Calculations on the reaction Si-C + NH3 → Si-NH2 + H-C of one molecule with one Si-C bond in hydrogenated amorphous silicon carbonitride (SiCN:H) with 39% H (modelled as Si36N22C28H54) (at one 1.85 Å bond picked as typical, with the attacked Si bonded to 1 N and 3 C, and the leaving C to 1 H and 3 Si at angles of 104°, 111° and 116° to the bond, with the molecule beside it, before it reacts) with r2SCAN+rVV10 (remark: the glass is a bond-switching model) yield a net Bader charge of the silicon atom under attack of 2.87 e, a leaving C Bader charge of -2.12 e, a Bader charge on the N atom of the molecule of -1.19 e and a Bader charge q(H) of the transferred atom of 0.40 e.